Computed values

Task: estimate the HSE12s result for CoFe₂Pd₃ in No. 123.
Answer: magnetic moment 1.70 Bohr magnetons per atom

Q: What does r2SCAN+rVV10 give for Si substituting for N (next to 1 Al and 3 Ga) in InGa5Al2N8 in P-4m2 (1 in 16)?
A: The total spin moment per cell is 1 μB and the largest on-site spin moment is 0.219 μB.

Q: What does r2SCAN+SOC give for HfTi2Ga2 in P4/mbm?
A: The density of states within about 0.2 eV of the Fermi energy is 0.945 states/eV per atom.

Q: What does DFT-PBEsol give for TiIrPt in P63/mmc (remark: without LO-TO splitting)?
A: The maximum zone-center phonon frequency (no LO-TO splitting) is 280 1/cm.

Q: What does MACE-MPA-0 (machine-learned potential) give for La4Y3ScO12 in P-1?
A: The average volume per atom is 15.0 Å³/atom.

Q: What does OFR2 give for a neutral S vacancy defect (Vac_{S}) (next to 1 Ca, 1 Sr and 2 Y) in CaS₈SrY₄ in No. 160 (pure-element reservoirs, 28-atom supercell) (remark: doubtful: it includes the strain energy of another functional's geometry)?
A: The defect formation energy is 4.77 eV.

Q: What does vdW-DF-C09 give for SSe₃Sn₂ in No. 10 (remark: doubtful: it includes the strain energy of another functional's geometry)?
A: The formation energy is -0.43 eV per atom.

Task: estimate the DFT-PBEsol result for AgCdInMgS₄ in No. 8.
Answer: formation energy -0.70 eV per atom

Task: estimate the DFT-r2SCAN result for a (010)-oriented Bi₂Cl₂MgMnS₄ surface in No. 12 (3.8 Å thick film) (remark: not the ground state).
Answer: ionization potential (IP) 5.83 eV

Task: estimate the DFT-r2SCAN result for Ta on the Zr site (Ta_{Zr}) (site 1 of 2) in HfInZr₆ in No. 187 (dopant: Ta, 8.33%).
Answer: unit cell dimension a 6.356 Å, length of lattice vector c 5.134 Å, average bond length at the dopant site (12 nearest neighbors) 3.151 Å and volume change per atom -1.749 %

Q: What does PBEsol+SOC give for B substituting for O in O1-NiO2 in P-3m1 (1 in 18)?
A: The total spin moment per cell is 0.995 μB, the largest on-site spin moment is 0.317 μB and the maximum absolute site-resolved orbital moment m_orb is 0.158 μB.

Task: estimate the DFT-r2SCAN result for Cl₆Mn₂Pb in No. 162 (remark: doubtful).
Answer: direction-averaged hole mass mh (harmonic mean) 1.599 mₑ

Task: estimate the DFT-r2SCAN result for Ag substituting for Cu (site 1 of 2) in Hf2Cu3Ga in Fmmm (8.33% Ag).
Answer: density of states within about 0.4 eV of the Fermi energy 0.638 states/eV per atom

Q: What does DFT-r2SCAN give for a neutral Ir-on-Mg antisite in MgNb2Ir3 in P4/mmm (24-atom cell, from the pure elements)?
A: The defect formation energy is 2.29 eV.

Task: estimate the DFT (LDA) result for a (100)-oriented BNTi₂ surface in No. 63 (6.2 Å thick film).
Answer: calculated bandgap 0.00 eV

Q: What does DFT-PBEsol give for BaCoGe₂Rh in No. 119?
A: The K0 is 72 GPa.